Simulation summary

With r²SCAN+rVV10 and r²SCAN, we obtain for La6MgGe2Se14 in P3 an average LO phonon energy of 24 meV.
With DFT-r2SCAN, we obtain for Y2HfO5 in C2/c an average LO phonon energy of 70 meV.
Calculations on trirutile Al₂O₆Te with DFT-r2SCAN yield an average LO phonon energy of 94 meV.
Calculations on calcium magnesium telluride (CaMgTe₂) in R3̄m with r²SCAN+rVV10 and r²SCAN yield an average LO phonon energy of 30 meV.